formula, symmetry, expt., method, result
Cs2PdC2, P-3m1, -, DFT-PBEsol, polycrystalline shear modulus in the Voigt-Reuss-Hill approximation 13.13 GPa; Hill Young's modulus EH 34.78 GPa; elastic constant C11 33.67 GPa; elastic constant C12 17.99 GPa; elastic constant C13 10.19 GPa
CaMgSi2O6, R-3, "CaMgSi2O6 (diopside, C2/c): static permittivity = 7.16", DFT-PBEsol, ε(0) 8.3